Task: estimate the HSE06 result for a Lu atom occupying a Ti lattice site in rhombohedral BaTiO3 (1 out of 7) (remark: doubtful: a missing or small moment may come from starting with too little spin, or none).
Answer: computed widest gap near the Fermi level 3.906 eV
Experiment gives undoped BaTiO3 (P4mm) a band gap of 3.1 eV (single crystal).

Task: estimate the PET-OMat-S (machine-learned potential) result for Zn substituting for Li (site 2 of 2) in Li2CoSnS4 [Pc] (1 in 8).
Answer: substitution energy 0.85 eV

Q: What does PET-OMAD-S (machine-learned potential) give for Y3Pd3Ag2 [No. 193]?
A: The bulk modulus is 75 GPa.

Task: estimate the r2SCAN result for the (100) surface of Sr3AsSb [No. 59] (9.5 Å slab).
Answer: ionization energy 3.11 eV

Q: What does PBEsol give for a Ti atom occupying an In lattice site in hexagonal YInO3 [No. 185] (1 out of 6)?
A: The substitution energy is -3.43 eV.

Task: estimate the r²SCAN+SOC result for the (110) surface of La2AsTe [P4/mmm] (6.3 Å film).
Answer: computed band gap 0.00 eV

Task: estimate the HSE06 result for the (001) surface of CoSe2 [Fd-3m] (11.9 Å film).
Answer: work function 5.68 eV

Q: What does PBEsol+D3 give for a sheet of InGa2Te3 [Cm] (2 layers)?
A: The mean electron effective mass is 0.22 m_e.

Task: estimate the PBEsol result for a Br atom occupying a Cl lattice site (next to 1 Co) in Cs3CoCl5 [No. 140] (1 out of 20).
Answer: computed gap between filled and empty levels 0.856 eV

Task: estimate the PBE0 result for a N atom occupying an O lattice site (next to 2 Cd, 2 Mg and 2 Zn) in ordered Mg0.25Cd0.25Zn0.5O [No. 65] (1 out of 16) (remark: doubtful).
Answer: computed widest gap near the Fermi level 1.987 eV

Q: What does EAM (force field) give for TiAu9 [C2/m]?
A: The shear modulus (Hill average) is 26.31 GPa, the Young's modulus (Hill average) is 74.77 GPa, the Poisson's ratio (Hill average) is 0.421, the longitudinal speed of sound in a polycrystal is 3.306 km/s, the transverse speed of sound in a polycrystal is 1.224 km/s and the elastic Debye temperature is 160.2 K.

Q: What does AM05 give for Bi substituting for Mg (site 1 of 3) in Mg3CdZn4S8 [P3m1] (1 in 9)?
A: The computed widest gap near the Fermi level is 1.098 eV and the computed gap between filled and empty levels is 0.000 eV.

Task: estimate the LAK result for the (001) surface of SnO2 [Fd-3m] (11.2 Å film).
Answer: electron affinity 4.88 eV
Experimentally, SnO2 (P42/mnm) has an electron affinity of 5 eV.

Task: estimate the r2SCAN result for a neutral vacant Ca site (12-fold site) in Ca3Au2Zn2Sb4 [No. 164] (relative to the pure elements, supercell of 44 atoms) (remark: doubtful).
Answer: formation energy 2.94 eV

Q: What does HSE06 give for a Pt atom occupying a Pd lattice site (4-fold site) in Ba2YPd3Sb4 [No. 21] (1 out of 9) (remark: doubtful: it includes the strain energy of another functional's geometry)?
A: The substitution energy is 0.12 eV.

Task: estimate the r2SCAN result for a F atom occupying an O lattice site in Ti3Cu3O [No. 227] (1 out of 4).
Answer: lattice constant a 11.19 Å, mean distance from the doped site to its 6 nearest neighbours 2.207 Å and change in volume per atom 0.959 %

Task: estimate the r2SCAN result for a neutral O interstitial in IrPd3 [I4/mmm] (32-atom cell).
Answer: largest shift of a host atom 0.313 Å

Q: What does HSE06 give for a neutral vacant Fe site (site 3 of 6) in Fe6CoPtNi4 [No. 8] (supercell of 36 atoms) (remark: doubtful: the cells may be in different spin or electronic states, so their differences needn't come from the stated change)?
A: The density of states within about 0.4 eV of the Fermi level is 0.340 states/eV per atom, the spin polarisation near the Fermi level is -36.05 %, the net spin moment of the cell is 68.75 μB and the largest spin moment on one atom is 3.409 μB.

Q: What does PBEsol give for a film, in (110) orientation, of Ni2AgSi (thickness ≈ 8 Å, indices referred to the ordered cell, Cu substituted for the outermost Ag)?
A: The density of states within about 0.2 eV of the Fermi level is 0.468 states/eV per atom.

Q: What does PBEsol give for CrMo2C2 [No. 12]?
A: The net magnetic moment is 0.22 μB/atom.

Q: What does optB88-vdW give for the (100) surface of LaNiRuGe2 [No. 119] (10.2 Å slab)?
A: The work function is 3.54 eV.

Task: estimate the PBEsol result for a neutral vacant P site (site 4 of 5) in ordered Ga0.375Al0.625P0.625As0.375 [No. 8] (supercell of 32 atoms) (remark: doubtful: the moment doesn't fit the electron count, so bands are partly filled on this k-mesh).
Answer: net spin moment of the cell 0.778 μB and largest spin moment on one atom 0.073 μB

Q: What does r²SCAN-L give for substitutional Au in hcp Al [No. 194] (1 out of 36) (remark: doubtful: it includes the strain energy of another functional's geometry)?
A: The substitution energy is -0.15 eV.

Task: estimate the PBEsol result for HfW2RuO8 [No. 35].
Answer: volume 11.3 Å³/atom